First-principles data

clinohedrite (CaZnSiO$_{4}$·H$_{2}$O) was studied in DFT-r2SCAN, where its donor level depth E$_{C}$ − E$_{D}$ (hydrogenic model) equals 179.7 meV, its a$_{B}$* of a hydrogen-like donor equals 5.7 Å and its static dielectric constant for point-charge screening equals 7.4. rhombohedral In$_{6}$WO$_{12}$ [No. 148] was studied in DFT-PBEsol, where its donor level depth E$_{C}$ − E$_{D}$ (hydrogenic model) equals 3.0 meV, its a$_{B}$* of a hydrogen-like donor equals 65.6 Å and its static dielectric constant for point-charge screening equals 37.0. Within DFT-r2SCAN, rhombohedral Zn$_{3}$InGaO$_{6}$ [No. 160] is found to have a donor level depth E$_{C}$ − E$_{D}$ (hydrogenic model) of 33.9 meV, an a$_{B}$* of a hydrogen-like donor of 20.6 Å and a static dielectric constant for point-charge screening of 10.2. orthorhombic Mg$_{2}$HgS$_{3}$ [No. 43] was studied in DFT (LDA), where its donor level depth E$_{C}$ − E$_{D}$ (hydrogenic model) equals 38.6 meV, its a$_{B}$* of a hydrogen-like donor equals 20.4 Å and its static dielectric constant for point-charge screening equals 9.2. Within r2SCAN+rVV10, tetragonal Al$_{2}$BiSb [No. 122] is found to have a donor level depth E$_{C}$ − E$_{D}$ (hydrogenic model) of 4.7 meV, an a$_{B}$* of a hydrogen-like donor of 113.9 Å and a static dielectric constant for point-charge screening of 13.4. 6H-Ba$_{3}$ZnSb$_{2}$O$_{9}$ was studied in DFT-r2SCAN, where its donor level depth E$_{C}$ − E$_{D}$ (hydrogenic model) equals 15.7 meV, its a$_{B}$* of a hydrogen-like donor equals 22.7 Å and its static dielectric constant for point-charge screening equals 19.9. tetragonal ordered Mg$_{0.5}$Hg$_{0.5}$S [No. 115] was studied in DFT-r2SCAN, where its donor level depth E$_{C}$ − E$_{D}$ (hydrogenic model) equals 20.0 meV, its a$_{B}$* of a hydrogen-like donor equals 29.8 Å and its static dielectric constant for point-charge screening equals 12.1. monoclinic Hg$_{3}$In$_{2}$Se$_{6}$ [No. 5] was studied in r2SCAN+rVV10, where its donor level depth E$_{C}$ − E$_{D}$ (hydrogenic model) equals 4.5 meV, its a$_{B}$* of a hydrogen-like donor equals 97.7 Å and its static dielectric constant for point-charge screening equals 16.4. Within DFT-r2SCAN, orthorhombic LaInS$_{3}$ [No. 62] is found to have a donor level depth E$_{C}$ − E$_{D}$ (hydrogenic model) of 17.6 meV, an a$_{B}$* of a hydrogen-like donor of 16.7 Å and a static dielectric constant for point-charge screening of 24.1. Within DFT-r2SCAN, Mg2Zn3SeS4 [I-4m2] is found to have a donor level depth E$_{C}$ − E$_{D}$ (hydrogenic model) of 55.5 meV, an a$_{B}$* of a hydrogen-like donor of 16.7 Å and a static dielectric constant for point-charge screening of 7.8. Within DFT-r2SCAN, wurtzite ZnO is found to have a donor level depth E$_{C}$ − E$_{D}$ (hydrogenic model) of 35.6 meV, an a$_{B}$* of a hydrogen-like donor of 21.9 Å and a static dielectric constant for point-charge screening of 9.2. Within DFT-r2SCAN, tetragonal CuAl$_{2}$AsSe$_{2}$ [No. 119] is found to have a donor level depth E$_{C}$ − E$_{D}$ (hydrogenic model) of 36.4 meV, an a$_{B}$* of a hydrogen-like donor of 21.1 Å and a static dielectric constant for point-charge screening of 9.4. tetragonal CuCdAlTe$_{3}$ [No. 122] was studied in r2SCAN+rVV10, where its donor level depth E$_{C}$ − E$_{D}$ (hydrogenic model) equals 15.9 meV, its a$_{B}$* of a hydrogen-like donor equals 43.5 Å and its static dielectric constant for point-charge screening equals 10.4. Within DFT-r2SCAN, tetragonal Cu$_{2}$AlBS$_{4}$ [No. 82] is found to have a donor level depth E$_{C}$ − E$_{D}$ (hydrogenic model) of 95.0 meV, an a$_{B}$* of a hydrogen-like donor of 8.8 Å and a static dielectric constant for point-charge screening of 8.5. monoclinic Cu$_{2}$ZnSiSe$_{3}$S [No. 8] was studied in DFT-r2SCAN, where its donor level depth E$_{C}$ − E$_{D}$ (hydrogenic model) equals 21.2 meV, its a$_{B}$* of a hydrogen-like donor equals 33.1 Å and its static dielectric constant for point-charge screening equals 10.3. Within r2SCAN+rVV10, orthorhombic Na$_{2}$AuSb [No. 63] is found to have a donor level depth E$_{C}$ − E$_{D}$ (hydrogenic model) of 13.6 meV, an a$_{B}$* of a hydrogen-like donor of 26.6 Å and a static dielectric constant for point-charge screening of 19.6. monoclinic Al$_{2}$Si$_{2}$O$_{7}$ [No. 15] was studied in DFT-r2SCAN, where its donor level depth E$_{C}$ − E$_{D}$ (hydrogenic model) equals 198.1 meV, its a$_{B}$* of a hydrogen-like donor equals 5.9 Å and its static dielectric constant for point-charge screening equals 6.3. calcite-type GaBO$_{3}$ was studied in DFT-r2SCAN, where its donor level depth E$_{C}$ − E$_{D}$ (hydrogenic model) equals 125.2 meV, its a$_{B}$* of a hydrogen-like donor equals 5.87 Å and its static dielectric constant for point-charge screening equals 9.9. Within r2SCAN+rVV10, orthorhombic ordered TlSe$_{0.5}$S$_{0.5}$ [No. 69] is found to have a donor level depth E$_{C}$ − E$_{D}$ (hydrogenic model) of 3.8 meV, an a$_{B}$* of a hydrogen-like donor of 56.3 Å and a static dielectric constant for point-charge screening of 34.7. Within DFT-r2SCAN, rhombohedral Zn$_{3}$InAlO$_{6}$ [No. 160] is found to have a donor level depth E$_{C}$ − E$_{D}$ (hydrogenic model) of 50.6 meV, an a$_{B}$* of a hydrogen-like donor of 14.9 Å and a static dielectric constant for point-charge screening of 9.5. Within DFT-r2SCAN, monoclinic Tl$_{3}$Cu$_{3}$Ta$_{2}$S$_{8}$ [No. 5] is found to have a donor level depth E$_{C}$ − E$_{D}$ (hydrogenic model) of 86.5 meV, an a$_{B}$* of a hydrogen-like donor of 5.6 Å and a static dielectric constant for point-charge screening of 17.6. Within DFT-r2SCAN, orthorhombic LiSi$_{3}$P$_{3}$ [No. 55] is found to have a donor level depth E$_{C}$ − E$_{D}$ (hydrogenic model) of 74.9 meV, an a$_{B}$* of a hydrogen-like donor of 7.0 Å and a static dielectric constant for point-charge screening of 12.4. Within DFT-r2SCAN, tetragonal NaAgAl$_{2}$Se$_{4}$ [No. 82] is found to have a donor level depth E$_{C}$ − E$_{D}$ (hydrogenic model) of 51.3 meV, an a$_{B}$* of a hydrogen-like donor of 18.4 Å and a static dielectric constant for point-charge screening of 7.6. Within DFT-r2SCAN, CaSnO3 [Pnma] is found to have a donor level depth E$_{C}$ − E$_{D}$ (hydrogenic model) of 30.7 meV, an a$_{B}$* of a hydrogen-like donor of 14.6 Å and a static dielectric constant for point-charge screening of 15.9. wurtzite MgSe [No. 186] was studied in r2SCAN+rVV10, where its donor level depth E$_{C}$ − E$_{D}$ (hydrogenic model) equals 73.7 meV, its a$_{B}$* of a hydrogen-like donor equals 14.7 Å and its static dielectric constant for point-charge screening equals 6.7. monoclinic ordered Bi$_{2}$Te$_{2.5}$S$_{0.5}$ [No. 8] was studied in r2SCAN+rVV10, where its donor level depth E$_{C}$ − E$_{D}$ (hydrogenic model) equals 0.8 meV, its a$_{B}$* of a hydrogen-like donor equals 141.0 Å and its static dielectric constant for point-charge screening equals 68.1. orthorhombic MgAl$_{2}$S$_{4}$ [No. 74] was studied in DFT-r2SCAN, where its donor level depth E$_{C}$ − E$_{D}$ (hydrogenic model) equals 49.0 meV, its a$_{B}$* of a hydrogen-like donor equals 13.6 Å and its static dielectric constant for point-charge screening equals 10.7. rhombohedral AlS [No. 160] was studied in DFT-r2SCAN, where its donor level depth E$_{C}$ − E$_{D}$ (hydrogenic model) equals 241.6 meV, its a$_{B}$* of a hydrogen-like donor equals 4.5 Å and its static dielectric constant for point-charge screening equals 6.6. Within DFT-r2SCAN, LiNbO3-type ZnSnO$_{3}$ [No. 161] is found to have a donor level depth E$_{C}$ − E$_{D}$ (hydrogenic model) of 15.8 meV, an a$_{B}$* of a hydrogen-like donor of 29.8 Å and a static dielectric constant for point-charge screening of 15.3. Within DFT-r2SCAN, tetragonal ordered Mg$_{0.5}$Hg$_{0.25}$Zn$_{0.25}$S [No. 121] is found to have a donor level depth E$_{C}$ − E$_{D}$ (hydrogenic model) of 41.7 meV, an a$_{B}$* of a hydrogen-like donor of 18.8 Å and a static dielectric constant for point-charge screening of 9.2. Within DFT-r2SCAN, orthorhombic Cu$_{2}$CdGeSe$_{2}$S$_{2}$ [No. 31] is found to have a donor level depth E$_{C}$ − E$_{D}$ (hydrogenic model) of 11.4 meV, an a$_{B}$* of a hydrogen-like donor of 55.5 Å and a static dielectric constant for point-charge screening of 11.4. triclinic CaSi$_{2}$O$_{5}$ was studied in DFT-r2SCAN, where its donor level depth E$_{C}$ − E$_{D}$ (hydrogenic model) equals 104.6 meV, its a$_{B}$* of a hydrogen-like donor equals 7.5 Å and its static dielectric constant for point-charge screening equals 9.3.